{"formula": "amorphous InGaZnO4", "case": "Ga atom (bonded to 5 O; 3.94 Å from the defect) at interstitial H (charge +1; as a hydroxyl; nearest metals Zn at 2.3 Å, Zn at 2.4 Å, Zn at 2.5 Å, In at 2.5 Å and In at 2.7 Å)", "xc": "LAK on r2SCAN geometries", "remark": "such values missed their lab check; a learned potential made the glass", "quadrupole interaction constant C_Q of the ⁷¹Ga nucleus [MHz]": -18.1}
{"formula": "amorphous indium gallium zinc oxide with an atomic ratio of In:Ga:Zn = 1:3:2", "case": "Ga atom (bonded to 4 O at 1.82 to 1.85 Å), undefected host, quenched structure no. 2", "xc": "r2SCAN with semicore states", "remark": "such values missed their lab check; a learned potential made the glass", "quadrupole interaction constant C_Q of the ⁷¹Ga nucleus [MHz]": -13.1}
{"formula": "amorphous Ga2O3", "case": "Ga atom (bonded to 5 O; to 4 O without the defect; 3.97 Å from the defect) at an O vacancy holding one H (charge -1; as H on metal; the missing O was bonded to 3 Ga; nearest metals Ga at 1.1 Å, Ga at 1.6 Å, Ga at 2.5 Å, Ga at 3.1 Å and Ga at 3.4 Å)", "xc": "HSE06 on r2SCAN geometries", "remark": "such values missed their lab check; a learned potential made the glass; metals trap two of the electrons, and in HSE06 such forms are almost never as stable as charge +1", "quadrupole interaction constant C_Q of the ⁷¹Ga nucleus [MHz]": 18.1}
{"formula": "amorphous Ga-Zn oxide (Ga:Zn = 5:1)", "case": "Ga atom (bonded to 4 O; 3.94 Å from the defect) at interstitial H (charge -1; as a hydroxyl; nearest metals Zn at 2.4 Å, Ga at 2.4 Å, Ga at 2.9 Å, Ga at 3.1 Å and Ga at 3.6 Å)", "xc": "r²SCAN", "remark": "such values missed their lab check; a learned potential made the glass; metals trap two of the electrons, and in HSE06 such forms are almost never as stable as charge +1; includes a lasting rearrangement of the glass", "quadrupole interaction constant C_Q of the ⁷¹Ga nucleus [MHz]": -16.8, "EFG asymmetry parameter η": 0.41}
{"formula": "amorphous In-Ga-Zn oxide (In:Ga:Zn = 1:1:2)", "case": "Ga atom (bonded to 4 O; 3.75 Å from the defect) at interstitial H (charge -1; as H on metal; nearest metals Zn at 1.7 Å, In at 1.9 Å, Zn at 3.2 Å, Ga at 3.3 Å and Ga at 3.3 Å)", "xc": "r²SCAN", "remark": "such values missed their lab check; a learned potential made the glass; usually not the lowest form at this charge", "quadrupole interaction constant C_Q of the ⁷¹Ga nucleus [MHz]": 13.2, "EFG asymmetry parameter η": 0.87}
{"formula": "amorphous indium gallium zinc oxide with an atomic ratio of In:Ga:Zn = 1:3:6", "case": "Ga atom (bonded to 4 O; 3.98 Å from the defect) at an O vacancy holding one H (charge +1; as H on metal; the missing O was bonded to 1 Ga and 3 Zn; nearest metals Zn at 1.7 Å, Zn at 1.9 Å, Zn at 2.2 Å, Ga at 2.9 Å and Zn at 2.9 Å)", "xc": "LAK on r2SCAN geometries", "remark": "such values missed their lab check; a learned potential made the glass", "quadrupole interaction constant C_Q of the ⁷¹Ga nucleus [MHz]": -18.0}
{"formula": "gallium zinc oxide (amorphous, 1 Ga per 1 Zn)", "case": "Ga atom (with a share of the trapped electrons; neighbours O at 1.82, 1.90 and 1.90 Å; nearest metal Ga at 2.36 Å; 1.72 Å from the defect) at an O vacancy (charge 0; the missing O was bonded to 3 Ga; nearest metals Ga at 1.5 Å, Ga at 1.7 Å, Ga at 2.7 Å, Zn at 3.1 Å and Zn at 3.2 Å)", "xc": "r²SCAN", "remark": "such values missed their lab check; a learned potential made the glass", "quadrupole interaction constant C_Q of the ⁷¹Ga nucleus [MHz]": -18.4, "EFG asymmetry parameter η": 0.04}
{"formula": "amorphous In-Ga-Zn oxide (In:Ga:Zn = 3:2:1)", "case": "Ga atom (bonded to 4 O; 2.91 Å from the defect) at an O vacancy holding one H (charge +1; as H on metal; the missing O was bonded to 2 In and 1 Zn; nearest metals In at 1.9 Å, Zn at 2.3 Å, In at 2.6 Å, Ga at 2.9 Å and Ga at 3.3 Å)", "xc": "r²SCAN", "remark": "such values missed their lab check; a learned potential made the glass; includes a lasting rearrangement of the glass", "quadrupole interaction constant C_Q of the ⁷¹Ga nucleus [MHz]": -17.8, "EFG asymmetry parameter η": 0.67}
{"formula": "amorphous In-Ga-Zn oxide (In:Ga:Zn = 2:2:1)", "case": "Ga atom (bonded to 4 O; 2.68 Å from the defect) at interstitial H (charge -1; as H on metal; nearest metals In at 1.8 Å, In at 1.9 Å, Ga at 2.7 Å, Ga at 3.2 Å and In at 3.4 Å)", "xc": "r²SCAN", "remark": "such values missed their lab check; a learned potential made the glass; usually not the lowest form at this charge; the sign means little, as η is near 1", "quadrupole interaction constant C_Q of the ⁷¹Ga nucleus [MHz]": 12.4, "EFG asymmetry parameter η": 0.99}